Simulation summary

ZrS3 (P21/m), carbon substituting for sulfur (CS) (site 1 of 3), 1/24 substitution / r²SCAN+rVV10 / substitution energy E_sub 4.24 eV